Compound & Space group & System & Functional & Remark & Result \\
\hline
monoclinic hafnium oxide & P2_1/c & W incorporated on the Hf sublattice complexed with Si incorporated on the Hf sublattice, charge 0, spin 1, about C1 symmetry, nucleus: O with 1 W at 2.03 Å and 2 Hf at 2.03 to 2.12 Å, 2.03 Å from the atom with the most spin & r2SCAN on HSE06 geometries & in a test radical the isotropic part was over 25% off the all-electron value & isotropic ¹⁷O hyperfine coupling a -2.09 MHz; axial ¹⁷O hyperfine coupling b (A∥ = a + 2b) -2.49 MHz \\
theta-alumina & - & N incorporated on the O sublattice complexed with N incorporated on the O sublattice, charge -1, spin 1/2, on the O site with 3 Al at a mean 1.79 Å and the O site with 3 Al at a mean 1.79 Å, about C2h symmetry, nucleus: O with 3 Al at 1.74 to 1.87 Å, 2.94 Å from the atom with the most spin, mean of 4 alike & PBEsol on HSE06 geometries & this charge is never the stable one & isotropic ¹⁷O hyperfine coupling a 0.77 MHz; axial ¹⁷O hyperfine coupling b (A∥ = a + 2b) -0.13 MHz; quadrupole coupling eQVzz/h of ¹⁷O 3.68 MHz; net spin on the atom (in its Voronoi cell) -0.001 electrons \\